Computed values

B on Mg's site next to Ga on Mg's site in MgO (space group Fm-3m) (charge +1, spin 1/2, about Cs symmetry) was studied in HSE06 hybrid DFT (remark: this charge is never the stable one), where its spin population summed over all B atoms equals 0.66 electrons, its spin population summed over all Ga atoms equals 0.00 electrons, its spin population summed over all Mg atoms equals 0.05 electrons and its spin population summed over all O atoms equals 0.29 electrons.
The vacancy–carbon complex (V_B–C_B) in c-boron nitride (charge state -1, total spin 1/2, point group approx. Cs) was studied in HSE06 hybrid DFT, where its spin population summed over all B atoms equals -0.02 electrons, its spin population summed over all C atoms equals 0.00 electrons and its spin population summed over all N atoms equals 1.02 electrons.
The sulfur–boron complex (S_O–B_Si) in alpha-quartz silica (q = 0, S = 1/2, approximately C1 symmetry) was studied in PBEsol on HSE06 geometries, where its spin population summed over all B atoms equals 0.00 electrons, its spin population summed over all O atoms equals 0.18 electrons, its spin population summed over all S atoms equals 0.81 electrons and its spin population summed over all Si atoms equals 0.01 electrons.